DFT results

| Crystal | System | Functional | Remark | Reaction energy of the ligand's uptake [eV] |
|---|---|---|---|---|
| fluorinated β-Ga2O3(010), with 11.6 F per nm² | reaction Ga* + F* + iPrOH(g) → Ga(OiPr)* + HF(g) at a top Ga atom (originally bonded to 3 F and 2 O), 1.37 nm² cell | HSE06-D3(BJ)//r²SCAN+rVV10 | not checked against measurements; the surface is metastable, as it has a lower form | -0.52 |